| crystal | case | method | remark | result |
|---|---|---|---|---|
| nitrided Si(001)/SiO2 stack | Si atom (bonded to 2 N at 1.73 to 1.75 Å and 2 Si at 2.34 to 2.36 Å; bonded to the added N; 1.2 Å into the Si from the interface) at a regular Si-Si bond with added NH (charge 0; 0.8 Å into the Si from the interface) in a stack | PBEsol ΔSCF on HSE06 geometries | atoms' shifts narrowly missed their lab check; one small model of the interface; the frozen core made Si's shifts 12% too large in test molecules | Si 2p chemical shift relative to the same atom in the absence of the defect 0.25 eV; Si 2p binding-energy shift excluding final-state screening, vs. the same atom with no defect -0.04 eV; final-state component of the Si 2p CLS vs. the same atom in the defect-free cell 0.29 eV |
| nitrided SiO2 layer on the basal faces of 4H-SiC | Si atom (bonded to 3 O at 1.65 to 1.66 Å and 1 Si at 2.58 Å; 1.6 Å from the defect's centre; 5.2 Å into the amorphous SiO2 from the interface at the Si face (0001) of 4H-SiC) at an O vacancy (charge 0; 3.9 Å into the amorphous SiO2 from the interface at the Si face (0001) of 4H-SiC) in a stack | HSE06 ΔSCF | atoms' shifts narrowly missed their lab check; one small model of the interface; the frozen core made Si's shifts 12% too large in test molecules | Si 2p chemical shift relative to the same atom in the absence of the defect -0.87 eV |
| monoclinic HfO2(001) on amorphous SiO2 | Si atom (bonded to 4 O at 1.57 to 1.88 Å; 1.7 Å from the defect's centre; 3.8 Å into the amorphous SiO2 from the interface) at an O vacancy (charge +2; 4.6 Å into the amorphous SiO2 from the interface) in a stack | PBEsol ΔSCF on HSE06 geometries | atoms' shifts narrowly missed their lab check; one small model of the interface; a final state kept from drawing electrons into an empty level; the frozen core made Si's shifts 12% too large in test molecules; not converged with the cell's size | Si 2p chemical shift relative to the same atom in the absence of the defect 2.08 eV; Si 2p binding-energy shift excluding final-state screening, vs. the same atom with no defect 2.25 eV |
| pseudomorphic Si0.5Ge0.5 on Si(001) | Si atom (bonded to 3 Si at 2.35 to 2.42 Å; 2.1 Å from the defect's centre; 2.0 Å into the Si from the interface) at a Si vacancy (charge -2; 3.4 Å into the Si from the interface) in a stack | r²SCAN ΔSCF on HSE06 geometries | atoms' shifts narrowly missed their lab check; one small model of the interface; the frozen core made Si's shifts 12% too large in test molecules | Si 2p chemical shift relative to the same atom in the absence of the defect -0.90 eV |